First-principles data

1. AsTeBr (space group F$\bar{4}$3m, #216), (210) surface plane: r2SCAN+rVV10 surface energy 0.24 J/m²
2. cubic CaPtH₆ (space group F-43m): r²SCAN computed least direct gap 4.18 eV
3. Sb$_2$Te$_3$ (space group Pbcn, #60): HSE computed least direct gap 0.61 eV
4. Co$_2$Am (space group I4$_1$/amd, #141): r²SCAN shear modulus 28 GPa, Young's modulus 77 GPa
5. monoclinic TiAlScSrO₆ (space group P2₁, monoclinic), temperature: 300: HSE lattice thermal conductivity along c at 300 K by the Boltzmann equation in HSE06 3.23 W/(m K)
6. CdBr$_2$Cl$_3$ (space group P$\bar{1}$, #2), (01$\bar{1}$) surface plane: r2SCAN+rVV10 surface energy 0.21 J/m²
7. HfScSi (space group Amm2, #38): r²SCAN density 6.94 g/cm³, energy above competing phases 186 meV/atom, cohesive energy 5.59 eV/atom, states at Fermi level 0.86 per eV per atom
8. Tl8BaSnTe6 (space group I4/m): HSE computed least direct gap 1.14 eV
9. Be(PF6)F (space group R-3): r2SCAN+rVV10 computed least direct gap 8.45 eV
10. YCoB$_2$O$_6$ (space group P2/c, #13): r2SCAN+U computed band gap 1.28 eV
11. VLiO$_2$ (space group C2/m, #12): r2SCAN+U (remark: the magnetic order is undecided) largest atomic moment 1.48 μB, magnetisation 0.00 T
12. Mo$_2$SrO$_6$ (space group P4/mmm, #123): r²SCAN formation energy -2.48 eV per atom
13. FeK$_4$Te$_3$ (space group P$\bar{6}$m2, #187): r²SCAN computed band gap 1.57 eV
14. MoBiSbSe$_5$ (space group P1, #1): r2SCAN+rVV10 density 6.44 g/cm³, energy above competing phases 71 meV/atom, cohesive energy 3.55 eV/atom
15. Nb$_2$RuO$_6$ (space group Pbcn, #60): r²SCAN volume 11.2 Å³ per atom
16. GaAgS$_2$ (space group P2$_1$/c, #14): r²SCAN magnetic moment 0.00 μB per atom
17. Mn9FeZnAl4B10 (space group Amm2), (013) surface: GGA-PBEsol surface energy 2.77 J/m²
18. SnFeV (space group Cm, #8): r²SCAN largest atomic moment 2.46 μB, magnetisation 0.00 T, size of the spin polarisation at Fermi level 0.00 %
19. V7Ni (space group Pm-3): r²SCAN formation energy -0.07 eV per atom
20. Sn$_2$SrO$_5$ (space group C2/c, #15): r²SCAN formation energy -2.15 eV per atom
21. SiS2 (space group Fd-3m): r2SCAN+rVV10 magnetic moment 0.00 μB per atom
22. Y2ZrGeSe6 (space group P21/c), no spin: r2SCAN+rVV10 density 5.86 g/cm³, cohesive energy 5.04 eV/atom
23. Hf$_2$O$_3$Se (space group P2$_1$/c, #14): r2SCAN+rVV10 computed least direct gap 2.26 eV
24. Mg$_2$Gd$_2$O$_5$ (space group P$\bar{1}$, #2): r²SCAN volume 13.2 Å³ per atom